LAK on r2SCAN geometries run on am-InGaZnO4, H atom (of a hydroxyl; nearest O at 0.972 and 2.10 Å; its O has Zn at 1.95 Å (which has 4 O), Zn at 2.17 Å (4 O), In at 2.27 Å (6 O)) at interstitial H (charge -1; as a hydroxyl; nearest metals Zn at 2.3 Å, In at 2.4 Å, Zn at 2.4 Å, Zn at 2.5 Å and Zn at 2.8 Å) (remark: such values missed their lab check, which had only other elements; a learned potential made the glass; it may ionize in a larger cell; metals trap two of the electrons, and in HSE06 such forms are almost never as stable as charge +1; includes a lasting rearrangement of the glass) finished: ²H C_Q = 0.277 MHz, quadrupolar asymmetry parameter ηQ = 0.04